Calculated properties

crystal  system  theory  remark  zero-point correction to the energy of the molecule beside the bond before it reacts (relative to the free gas and the empty glass) [eV]  zero-point correction to the reaction energy (from the free gas and the empty glass, with the by-product removed to the gas) [eV]
hydrogenated amorphous silicon carbide (SiC:H) with 42% H (modelled as Si40C44H60)  reaction Si-CH3 + HBr → Si-Br + CH4 of one molecule with one Si-CH3 bond, at one 1.89 Å bond picked as typical, with the attacked Si bonded to 3 C and 1 Si, and the leaving C to 3 H and 1 Si at angles of 107°, 107° and 119° to the bond  r²SCAN+rVV10  the glass is a bond-switching model  0.03  0.07